- fcc Rh(111) under a thin melt-quenched Si3N4 layer, layer of 48 atoms per nm², mean of 2 samples, 100 Å² surface cell: LAK + Boltzmann transport (remark: the same calculation in r2SCAN missed its lab check; a learned potential made the layer) diffuse scattering fraction 1 - p (0 for specular scattering) 0.872, (ρ − ρ_bulk)·d per surface of a thick film 4.51 μΩ cm nm
- model structure 2 for the SiO2-on-Si(001) system, O atom (bonded to 2 Si at 1.59 Å with an angle of 163°; 3.6 Å from the defect's centre; 3.9 Å into the amorphous SiO2 from the interface) at an O vacancy (charge 0; 2.5 Å into the amorphous SiO2 from the interface) in a stack: PBEsol ΔSCF on HSE06 geometries (remark: atoms' shifts narrowly missed their lab check; one small model of the interface) O 1s CLS vs. mean BE inside defect-free a-SiO2 -0.20 eV, O 1s core-level shift in the initial-state approximation, relative to the average for atoms inside the amorphous SiO2 in the absence of the defect -0.17 eV, total minus initial-state O 1s BE shift, both measured from the mean line inside the amorphous SiO2 with the defect absent -0.03 eV
- pair of neutral N and Ca atoms in vacuum, lowest state found, E(AB) − E(A) − E(B): scalar-relativistic PBE0 (remark: not checked against measurements) interatomic potential at 0.35 Å 920.9 eV, interatomic potential at 0.4 Å 667.9 eV, interatomic potential at 0.45 Å 501.0 eV, interatomic potential at 0.6 Å 219.6 eV, interatomic potential at 0.7 Å 122.9 eV, interatomic potential at 0.8 Å 68.97 eV
- aqueous conversion of [Al(OH)2(H2O)3]⁺ (trigonal bipyramidal, singlet) to [Al(OH)2(H2O)4]⁺ (octahedral, singlet), equation balanced using liquid H2O: ωB97M-V/SMD//B3LYP-D4 with no outer waters (remark: not checked against measurements) standard Gibbs energy change (ΔG°, 25 °C) 3.0 kJ/mol